HfCl3 (C2/m, No. 12) by rev-vdW-DF2 => minimum Hf–neighbor distance d_min 2.457 angstrom
Hf4CN3 (C2/m, No. 12), starting from C2/m structure 1 by DFT (r2SCAN) => minimum Hf–neighbor distance d_min 2.221 angstrom